VCd3Ga3 [R-3m, #166] by PBEsol → density of electronic states g(E) within roughly 0.4 eV on either side of the Fermi level 0.405 states/eV per atom, Hill-averaged shear modulus GH 48.52 GPa, Young's modulus (Voigt–Reuss–Hill average) 123.1 GPa, C11 177.3 GPa, C12 58.83 GPa, C13 44.73 GPa
TiMo3S6Se2 [Pmm2, #25], Va_S[0] center (next to 2 Mo and 1 Ti), 24-atom cell by r²SCAN+D3(BJ) → average outward displacement of the defect's nearest neighbors 0.159 angstrom, maximum host-atom displacement 0.484 angstrom
ZrWO4 [I41/amd], (110) surface, 5.2 Å film by r²SCAN → E_vac − EF 3.3 eV
Hf2Nb2TiC5 [R-3m] by PET-OMAD-S (machine-learned potential) → Hill-averaged shear modulus GH 166.5 GPa, Young's modulus (Voigt–Reuss–Hill average) 409.1 GPa, C11 461.6 GPa, C12 136.4 GPa, C13 156.9 GPa, C33 437.7 GPa